amorphous Ni₆₀Nb₄₀ with one Nb atom replaced by Bi, mean over sites
functional: RPBE on r2SCAN geometries
remark: not checked against measurements; a learned potential made the glass; only 2 sites gave a value; sites were chosen for an easy hop of the host's atom
jump barrier into an adjacent niobium vacancy: 0.34 eV